- the reaction Ru(chd)(CO)3* → Ru(chd)(CO)2* + CO* on Ru(10-15), chd: 1,3-cyclohexadiene: optB88-vdW//rev-vdW-DF2 (remark: the same calculation in rev-vdW-DF2 missed its lab check; the barrier may be far too high, as the path may not begin at the reactant's lowest pose; it probably has a faster way to split) barrier height from the adsorbed reactant to the transition state 0.56 eV
- exit-channel complex of the gas-phase W(CH<sub>3</sub>)Cl<sub>4</sub> + Al(CH<sub>3</sub>)<sub>3</sub> → W(CH<sub>3</sub>)<sub>2</sub>Cl<sub>3</sub> + Al(CH<sub>3</sub>)<sub>2</sub>Cl ligand exchange, multiplicity = 2: ωB97M-V//ωB97X-D3(BJ) (remark: not checked against measurements; strong spin-orbit coupling is left out) enthalpy at 298 K with respect to the infinitely separated reactants -137.5 kJ/mol
- gaseous CoCl2(OH), name: dichloro(hydroxo)cobalt: G0W0@ωB97X-D3(BJ)//ωB97X-D3(BJ) (remark: not checked against measurements) ionisation energy of occupied level 7, counted from the highest, degenerate levels grouped 12.3 eV, ionisation energy of occupied level 8, counted from the highest, degenerate levels grouped 12.4 eV, ionisation energy of occupied level 9, counted from the highest, degenerate levels grouped 12.5 eV, ionisation energy of occupied level 10, counted from the highest, degenerate levels grouped 13.0 eV, ionisation energy of occupied level 11, counted from the highest, degenerate levels grouped 13.1 eV, ionisation energy of occupied level 12, counted from the highest, degenerate levels grouped 13.4 eV
- C<sub>2</sub>H<sub>4</sub>* → CH<sub>2</sub>CH* + H* over the clean Al-terminated D023-ZrAl<sub>3</sub>(110) surface: harmonic transition-state theory on optB88-vdW//rev-vdW-DF2 (remark: the same calculation in rev-vdW-DF2 missed its lab check on barriers) log10 k<sub>f</sub>(200 °C) in s⁻¹ 0.5, log10 k<sub>f</sub>(300 °C) in s⁻¹ 2.7, log10 k<sub>f</sub>(400 °C) in s⁻¹ 4.2, log10 of the reverse reaction rate per site in s⁻¹ at unit coverages and 300 °C 4.3, log10 of the reaction probability per gas-surface collision at 300 °C -4.8